crystal; symmetry; system; functional; remark; E_vac − E_VBM [eV]; measured
monoclinic NbS2Cl2; C2/m, #12; atomically thin sheet, 1-layer; PBE0@PBE; -; 6.38; -
zincblende BeS(1 1 0) surface; F-43m, #216; 5.2 Å thick film; PBEsol; -; 6.49; -
orthorhombic Ga2Al3P2As3(1 0 0) surface; Imm2, #44; 8.0 Å thick film; HSE06+D3(BJ); -; 5.82; -
PtSSe; P21/m; sheet, 3 layers; rev-vdW-DF2; -; 5.08; -
trigonal InAl2P3(11-20) surface; P3m1, #156; 4.0 Å thick film; HSE06@PBE; -; 6.31; -
GaTe; R3m; sheet, 3 layers; r2SCAN+D3(BJ); doubtful; 4.92; GaTe (C2/m): ionisation energy = 4.95 eV
trigonal In2AlP2As(11-20) surface; P3m1, #156; 8.3 Å thick film; PBEsol+D3; -; 5.27; -
orthorhombic Zn5S4Se(1 0 0) surface; Imm2, #44; 5.7 Å thick film; LDA; -; 6.00; -
In2GaP2Sb; P3m1; (11-20) surface, 4.3 Å film; WC; -; 5.29; -
InSb(1 1 0) surface; -; 6.9 Å thick film; r2SCAN; -; 4.80; ionisation energy = 4.77 eV (single crystal, (110) face, 300 K, p-type, 5e14 cm-3, photoelectric emission)
cubic PdSbSe(0 0 1) surface; P213, #198; 6.3 Å thick film; PBEsol; -; 4.81; -
BiSeCl; Pnma; (010) surface, 6.2 Å film; PBE; -; 5.77; -
trigonal SiGe(11-20) surface; P-3m1, #164; slab thickness 5.9 Å, H-passivated; HSEsol; -; 5.54; -
monoclinic CSi2N4(0 1 0) surface; P21/m, #11; 4.1 Å thick film; r2SCAN; -; 5.72; -
tetragonal NaLiAsPN4(1 0 0) surface; I-4, #82; 4.9 Å thick film; revPBE; -; 4.13; -
monoclinic SnGeSe4; C2/m, #12; atomically thin sheet, 1-layer; optB86b-vdW; -; 5.87; -
Li2PdO2; Immm; (010) surface, 7.6 Å film; PBE; -; 4.11; -
Sr2PbO4-type Cd2SnO4(0 1 0) surface; -; 15.2 Å thick film; HSE06@PBE; -; 7.12; -
beta-Si3N4(0001) surface; -; 4.4 Å thick film; r2SCAN+D4; -; 5.99; -
tetragonal KAlF4(1 0 0) surface; I-4m2, #119; 18.3 Å thick film; HSE06@PBE; -; 10.74; -
3C-SiC(1 1 0) surface; -; slab thickness 15.4 Å, H-passivated; PBE0@PBE; -; 6.04; -
orthorhombic Zr3HfSe8; Pmm2, #25; atomically thin sheet, 2 ML; PBE+D3(BJ); doubtful; 5.87; -
trigonal Ga2AlAs3(11-20) surface; P3m1, #156; 4.0 Å thick film; PBE+D3; -; 5.38; -
tetragonal SnF2(0 0 1) surface; P41212, #92; 6.4 Å thick film; PBE0@PBE; -; 6.74; -